Computed values

| Compound | Space group | System | Functional | Result |
|---|---|---|---|---|
| BaMg2AuZn | I4mm | neutral Ba-on-Mg antisite, 25-atom cell, from the pure elements | MACE-MPA-0 (machine-learned potential) | formation energy 0.89 eV |
| tetragonal AuNPtSr2 | P4/mmm | - | r²SCAN | lattice constant a 5.388 Å; lattice constant c 3.848 Å |